Calculated properties

Task: estimate the TASK result for P on Si's site near the interface of SiO2 on Si(001) (2.7 Å into the Si from interface 1) (remark: one site in one model; one charge is only metastable; includes a wider rearrangement of the stack; the same calculation in HSE06 missed its lab check).
Answer: thermodynamic transition level ε(0/-1) relative to the Si valence band maximum 1.12 eV

Q: What does HSE06 give for interstitial Si near the interface of HfO2/SiO2 on Si(001) (2.6 Å into the amorphous SiO2 from interface 1, the upper (001) face of Si against SiO2, bonded to 2 O at charge +2, bonded to 1 O + 2 Si at charge -2) (remark: one site in one model; one charge is only metastable; includes a wider rearrangement of the stack; the defect moves or rebonds away from this site; not converged with the cell's size; this method missed its lab check)?
A: The thermodynamic transition level ε(-1/-2) relative to the Si valence band maximum is 1.29 eV, the depth of the (-1/-2) transition level below the Si conduction band edge is -0.16 eV, the Fermi level above the amorphous SiO2 VBM at which charge states -1 and -2 have equal formation energy is 5.06 eV, the depth of the (-1/-2) defect level below the conduction band edge of amorphous SiO2 is 2.42 eV, the Fermi level above the amorphous HfO2 VBM at which charge states -1 and -2 have equal formation energy is 4.49 eV and the depth of the (-1/-2) defect level below the conduction band edge of amorphous HfO2 is 1.07 eV.